[detailed balance with unit sticking on optB88-vdW//rev-vdW-DF2] molecularly adsorbed H(acac) on Mo(321), Hacac: acetylacetone (enol) (remark: the same calculation in rev-vdW-DF2 missed its lab check on binding energies): log10 of the thermal desorption rate constant k_des in s⁻¹ at 200 °C = -11.8, log10 of the thermal desorption rate constant k_des in s⁻¹ at 300 °C = -6.5, log10 of the thermal desorption rate constant k_des in s⁻¹ at 400 °C = -2.8